Computed values

Within hybrid DFT (HSE06), RbAuI4O12 [P1] is found to have a lattice parameter a of 5.774 Å, a lattice parameter b of 7.468 Å and a c of 8.393 Å.
Within DFT (r2SCAN), Si at the In position in monoclinic ordered LiInS0.5Te1.5 [C2, No. 5] (1 in 8) is found to have a lattice parameter a of 13.60 Å, a lattice parameter b of 6.354 Å, a c of 6.217 Å, an average distance from the dopant site to its 4 nearest neighbors of 2.566 Å and a relative change in mean atomic volume of -1.126 %.
Within DFT (r2SCAN), Na substituting for Li in K2Li2RhO4 [C2/m] (12.5% Na) is found to have a lattice parameter a of 12.00 Å, a lattice parameter b of 3.249 Å, a c of 6.023 Å, an average distance from the dopant site to its 4 nearest neighbors of 2.127 Å and a relative change in mean atomic volume of 3.847 %.
tetragonal ordered Hf0.25Zr0.25Ti0.5N [P4/mmm, No. 123] was studied in DFT (r2SCAN), where its lattice parameter a equals 3.130 Å and its c equals 8.820 Å.
Within DFT (r2SCAN), Pt at the Au position (5-fold site) in orthorhombic Sr2Au3Sn4Ge [C222, No. 21] (1 in 9) is found to have a lattice parameter a of 6.715 Å, a lattice parameter b of 6.678 Å, a c of 11.26 Å, an average distance from the dopant site to its 5 nearest neighbors of 2.681 Å and a relative change in mean atomic volume of -0.797 %.
Ni at the Mg position (site 1 of 2) in clinoenstatite-type MgGeO3 (1 in 8) was studied in hybrid DFT (HSE06), where its lattice parameter a equals 9.622 Å, its lattice parameter b equals 8.946 Å, its c equals 5.163 Å, its average distance from the dopant site to its 6 nearest neighbors equals 2.084 Å and its relative change in mean atomic volume equals -0.211 %.
rhombohedral MgTi4S8 [R-3m, No. 166] was studied in DFT (r2SCAN), where its lattice parameter a equals 6.846 Å and its c equals 18.47 Å.
Within DFT (PBEsol), Te substituting for Se (site 3 of 4) in In2Cu2Hf3Se8 [P-1] (1 in 16) is found to have a lattice parameter a of 3.754 Å, a lattice parameter b of 7.387 Å, a c of 13.15 Å, an average distance from the dopant site to its 3 nearest neighbors of 2.788 Å and a relative change in mean atomic volume of 1.116 %.
Within DFT (r2SCAN), Mo at the Ir position in CsCl-type IrAl (12.5% Mo) is found to have a lattice parameter a of 3.006 Å, an average distance from the dopant site to its 8 nearest neighbors of 2.592 Å and a relative change in mean atomic volume of 1.311 %.
Te at the I position (5-fold site) in monoclinic KSnFI2 [P21/m, No. 11] (1 in 12) was studied in r²SCAN+D3(BJ), where its lattice parameter a equals 8.294 Å, its lattice parameter b equals 4.467 Å, its c equals 9.137 Å, its average distance from the dopant site to its 2 nearest neighbors equals 2.908 Å and its relative change in mean atomic volume equals -0.311 %.
Vanadium at the Nb position in trigonal Zr3Ti2NbN6 [P3m1, No. 156] (1 in 4) was studied in DFT (r2SCAN), where its lattice parameter a equals 3.139 Å, its c equals 15.37 Å and its relative change in mean atomic volume equals -0.437 %.
Zn at the Ga position in tetragonal ordered AgGa0.5Al0.5O2 [I-4, No. 82] (1 in 4) was studied in DFT (r2SCAN), where its lattice parameter a equals 5.017 Å, its c equals 8.305 Å, its average distance from the dopant site to its 4 nearest neighbors equals 1.940 Å and its relative change in mean atomic volume equals -0.119 %.